Computed values

According to PBEsol+D3(BJ), sphalerite zinc telluride (+1.2% shear deformation between [110] and [001]) has a harmonic average of the effective mass of holes over crystal directions of 0.191 m0, an energy relative to the unstrained structure of 0.408 meV per atom and a shear component of the stress tensor of 0.403 GPa. When unstrained ZnTe (zincblende, F-43m) is measured, the hole mass is 0.65 m_e (300 K).
According to mBJ, C10H22 [P-1] (at 0.5 GPa) (remark: doubtful) has a harmonic average of the effective mass of holes over crystal directions of 4.767 m0.
According to HSE06+D3, CClN [I4mm] (remark: doubtful) has a harmonic average of the effective mass of holes over crystal directions of 1.754 m0.
At the r2SCAN+D3(BJ)-ATM level, C₂₈H₁₂F₄N₄O₂S₂ [P1̄] (at 2 gigapascals) (remark: doubtful) shows a harmonic average of the effective mass of holes over crystal directions of 1.117 m0.